Calculated properties

Au solute at the Σ13 (510)/[001] symmetrical tilt grain boundary of bcc Mo, solute swapped for a Mo atom 1.6 Å from the plane of the boundary, one per 0.76 nm² of boundary area; r2SCAN (remark: this method missed its lab check); segregation energy from substitutional solution in bulk molybdenum (negative when the solute is bound) -0.49 eV
Co at the Mo(110)/TiN(111) coincidence interface with N-terminated TiN, solute at the most open of the Mo sites, 0.98 nm² of interface per solute, matching 14:13 surface unit cells, rotated 0.8°, TiN at 0.2% and -2.7% strain; r2SCAN (remark: not checked against measurements; an idealized interface, with no sites tried inside the TiN); segregation energy from substitutional solution in bulk molybdenum (negative when the solute is bound) -0.12 eV